First-principles data

compound  system  method  remark  isotropic hyperfine constant A_iso of ¹¹⁵In [MHz]  ¹¹⁵In A-tensor principal value (smallest by absolute value) [MHz]  principal hyperfine parameter A_ii of ¹¹⁵In (second largest in magnitude) [MHz]  ¹¹⁵In HFCC (largest-magnitude principal component) [MHz]
amorphous InGaZnO4 of low density (5.24 g/cm³)  In atom (neighbours O at 2.16, 2.21, 2.30, 2.30 and 2.46 Å; nearest metal Zn at 3.11 Å; 2.21 Å from the defect) with the most spin in its sphere at an O vacancy (charge +1; the missing O was bonded to 1 In and 2 Zn; nearest metals Zn at 2.1 Å, Zn at 2.2 Å, In at 2.2 Å, Zn at 3.5 Å and In at 5.0 Å)  DFT (r2SCAN)  not checked against measurements; a learned potential made the glass; this method's Ga and In couplings were 30 to 70% too small in two measured radicals; the isotropic part lacks core polarization; this form is never the stable one in HSE06  3881  3818  3823  4001